Computed values

1. bare Ir(111), surface Ir atom (bonded to 9 Ir, and to S of the adsorbate; 0.1 Å above the adsorbate-free surface's top heavy atom; one of 2 alike) beside reacted SOCl2 (split into OS (on Ir) and 2 × Cl (on Ir)), coverage 0.98 per nm²: r²SCAN ΔSCF on r²SCAN+rVV10 geometries (remark: other products may be lower) Ir 4f7/2 binding energy (referenced to the Fermi level, calibrated to one measured line) 60.51 eV, Ir 4f7/2 chemical shift referenced to the substrate's own Ir 4f7/2 line -0.29 eV, initial-state contribution to the Ir 4f7/2 core-level shift relative to the substrate peak -0.43 eV, screening component of the substrate-referenced iridium 4f7/2 binding-energy shift 0.14 eV